Calculated properties

When cubic MgY3O [Pm-3m, No. 221] is calculated with r²SCAN+rVV10, the volume per atom is 22.4 Å3/atom.

When monoclinic Ba4PtPd [C2/m, No. 12] is calculated with optB88-vdW, the volume per atom is 45.0 Å3/atom.